Calculated properties

r2SCAN predicts that monoclinic NaAgCuAuS2 in C2/m, monoclinic has a ΔH_f of -0.5 eV atom⁻¹.
r2SCAN predicts that orthorhombic Sc2TiSi in Pbcm, orthorhombic has a ΔH_f of -0.5 eV atom⁻¹.
r2SCAN gives orthorhombic MnAlSi in Fdd2, orthorhombic a ΔH_f of -0.3 eV atom⁻¹.
r2SCAN gives ZrMnB4 in P6/mmm a ΔH_f of -0.7 eV atom⁻¹.
r2SCAN gives triclinic Ba2MnAlN3 in P1, triclinic a ΔH_f of -0.8 eV atom⁻¹.
r2SCAN+rVV10 gives triclinic CoGeS4 in P1, triclinic (no spin) a ΔH_f of -0.4 eV atom⁻¹.
r2SCAN gives tetragonal Zn3InSi in P4/mmm, tetragonal a ΔH_f of 0.1 eV atom⁻¹.
r2SCAN predicts that triclinic SrNbVO6 in P-1, triclinic has a ΔH_f of -2.9 eV atom⁻¹.